formula, case, functional, remark, result
clean Co(0001) surface, "surface Co atom (bonded to 9 Co, and to Cl of the adsorbate; 0.1 Å above the adsorbate-free surface's top heavy atom; one of 3 alike) beside reacted SiHCl3 (split into Cl2Si (on Co), H (on Co) and Cl (on Co)), coverage 1.19 per nm²", r²SCAN ΔSCF on r²SCAN+rVV10 geometries, "its lab check passed, but had no case like this; other products may be lower; about the mean of a spin-split line", core-level Co 2p3/2 binding-energy shift (relative to the substrate's own line) -0.12 eV; initial-state part of the Co 2p3/2 shift (relative to the substrate's own line) -0.12 eV; final-state (screening) part of the Co 2p3/2 shift (relative to the substrate's own line) 0.00 eV
"bare CoSi2(111), ending in a Si-Co-Si trilayer", "surface Co atom (bonded to 7 Si, and to Cl of the adsorbate; 0.5 Å below the adsorbate-free surface's top heavy atom) beside reacted SiHCl3 (split into Cl2Si (on Co and Si), H (on Si) and Cl (on Co and Si)), coverage 0.91 per nm²", PBEsol ΔSCF on r²SCAN+rVV10 geometries, "its lab check passed, but had no case like this; other products may be lower", core-level Co 2p3/2 binding-energy shift (relative to the substrate's own line) -0.27 eV
clean Rh(111) surface, "Co atom (in C10H10Co2O4; bonded to 4 C and H, and to 2 Rh of the surface) of reacted dicobalt hexacarbonyl tert-butylacetylene (split into C10H10Co2O4 (on Rh) and 2 × CO (on Rh)), coverage 1.01 per nm²", PBEsol ΔSCF on r²SCAN+rVV10 geometries, not checked against measurements; other products may be lower; less sure for a transition metal in a compound, "core-level Co 2p3/2 binding-energy shift (relative to Co bonded to 5 C and Co in gaseous CCTBA, after adding the adsorbate-free surface's work function) -2.67 eV"
clean (100) surface of silicon with p(2×2) ordering of buckled dimers, "Co atom (bonded to 3 C and N, and to Si of the surface) of intact adsorbed Co(CO)3(NO), coverage 0.85 per nm²", PBEsol ΔSCF on r²SCAN+rVV10 geometries, not checked against measurements; less sure for a transition metal in a compound, core-level Co 2p3/2 binding-energy shift (relative to Co bonded to N and 3 C in gaseous Co(CO)3(NO)) -2.63 eV